Relaxed structures from a DFT study of one Cl atom on free-standing monolayer h-BN with a single N vacancy; the relaxed defect's two sides differ

They can include metastable forms, forms that only their symmetry keeps from distorting, and reference structures, such as a clean host or a free molecule. Many lattices were held, and may come from another functional. Learned potentials proposed many of the starting structures, and made any amorphous part.

A sheet (36 B, 1 Cl and 35 N atoms), relaxed in r2SCAN+rVV10:
72
Lattice="14.9898 0 0 -7.4949 12.9816 0 0 0 14" pbc="T T F"
B 3.741 0.7 5.734
N -2.477 8.638 5.742
N -4.985 8.657 5.73
B -3.724 9.357 5.722
B 8.759 9.391 5.737
N -6.214 10.836 5.723
N -3.712 10.797 5.704
N -1.224 10.807 5.74
B -4.948 11.51 5.707
B -2.471 11.527 5.719
N -4.997 12.945 5.721
N -2.495 12.969 5.726
B 1.177 0.534 5.777
B 6.244 0.716 5.752
B 8.739 0.727 5.833
N 3.722 2.137 5.756
N 6.23 2.16 5.76
N 8.728 2.17 5.839
B 2.444 2.806 5.805
B 4.974 2.874 5.761
B 7.478 2.889 5.791
N 2.475 4.272 5.818
N 4.983 4.32 5.775
N 7.481 4.335 5.783
N 9.979 4.337 5.841
B 1.241 5.014 5.839
B 3.729 5.027 5.796
B 11.235 5.049 5.834
B 6.232 5.056 5.775
B 8.731 5.06 5.792
N -3.745 6.489 5.778
N -1.238 6.47 5.813
N 1.258 6.467 5.811
N 3.753 6.487 5.802
N 6.245 6.506 5.776
N 8.738 6.505 5.762
B -2.485 7.196 5.776
B 0.014 7.194 5.801
B 2.507 7.206 5.806
B 5.005 7.238 5.797
B 7.492 7.236 5.763
B 9.996 7.215 5.755
N 0.022 8.641 5.78
N 2.523 8.658 5.811
N 5.032 8.701 5.818
N 7.505 8.689 5.759
B -1.227 9.362 5.752
B 1.271 9.372 5.801
B 3.773 9.4 5.839
B 6.287 9.461 5.806
N 1.272 10.817 5.813
B 0.02 11.535 5.775
B 7.62 11.695 5.777
N 0.002 12.98 5.775
N 9.99 0.009 5.895
N 1.175 2.025 5.855
B 9.973 2.896 5.903
N -0.006 4.282 5.904
N 12.482 4.325 5.896
B -1.247 5.026 5.879
N 3.784 10.845 5.906
N 6.328 10.951 5.856
B 2.519 11.548 5.879
N 11.215 2.179 6.038
B -0.028 2.829 6.026
B 5.03 11.59 6.028
B 11.22 0.737 6.057
B 12.466 2.895 6.057
N 12.46 0.026 6.277
N 13.702 2.177 6.277
B 13.553 0.829 6.755
Cl 14.377 0.354 8.296
